With rev-vdW-DF2, we obtain for (SO2)(SCl3)(SO3Cl) (space group P1, no. 1) a net spin moment of 0.00 Bohr magnetons per atom. With r2SCAN meta-GGA, we obtain for Mg2PtO4 (space group Pbam, no. 55) a ΔE_f of -1.97 eV/atom. With r2SCAN meta-GGA, we obtain for NaTlF4 (space group I41/amd, no. 141) a calculated minimum direct band gap of 2.78 eV. With r2SCAN+rVV10, we obtain for AgRhP2Se6 (space group P-31c, no. 163) (remark: the crystal is unstable) an exothermicity of the O2 uptake reaction of 6.45 eV per molecule. With r2SCAN meta-GGA, we obtain for CuCo3PtCrS8 (space group Cm, no. 8) a ΔE_f of -0.61 eV/atom. Experimentally, FeAs (westerveldite, Pnma) has a formation enthalpy of -43.51 kJ/mol (298.15 K). Calculations on iron arsenide (space group P4/nmm, no. 129) with r2SCAN meta-GGA yield a ΔE_f of 0.10 eV/atom. Calculations on KAu2Bi (space group P4/nmm, no. 129) with r2SCAN+rVV10 yield a ρ of 9.49 g/cm3 and an atomization energy per atom of 2.97 eV/atom. Calculations on BaInGaH2 (space group P3m1, no. 156) with r2SCAN meta-GGA yield a net spin moment of 0.00 Bohr magnetons per atom.